Bi$_3$SbS$_6$(0001) surface (No. 166) by r²SCAN+rVV10 → E$_{vac}$ − E$_{VBM}$ 6.07 eV